Within PET-OMat-S (machine-learned potential), Ga$_2$Al$_3$AsSb$_4$ (Cm, monoclinic) is found to have a compression modulus of 49 GPa.